At the r2SCAN+SOC level, AuZn$_{5}$ (P$\bar{6}$2m) shows a DOS near E$_{F}$ (about ±0.2 eV) of 0.153 states/eV per atom.

According to PBEsol+SOC, the (110) surface plane of D03 Mg$_{3}$Pr (slab thickness = 5.2 Å) (remark: doubtful) has a DOS near E$_{F}$ (about ±0.2 eV) of 2.354 states/eV per atom.